Formula, Space group, Method, Remark, Result
Pt7Cu, Fm-3m, DFT-PBEsol, -, density of states within about 0.2 eV of the Fermi energy 1.179 states/eV per atom
TiRhCoGa, F-43m, DFT-PBEsol, -, density of states within about 0.4 eV of the Fermi energy 0.646 states/eV per atom; spin polarization near E_F 27.38 %; largest on-site spin moment 0.726 μ_B
CaSrSc4O8, P-31m, rigid-ion Morse (force field), -, atomic volume 17.3 A^3/atom
YAuGa, C2/m, DFT-r2SCAN, -, bulk modulus B 100 GPa
IrO2, Pa-3, DFT (LDA), -, bulk modulus B 365 GPa
Co2CuSi2, R3m, DFT-r2SCAN, -, calculated E_g 0.00 eV
YWN3, R3c, DFT-PBEsol, -, atomic volume 12.0 A^3/atom
Ca3La3As2PS3, Cm, DFT-r2SCAN, doubtful, electron band mass 0.36 m0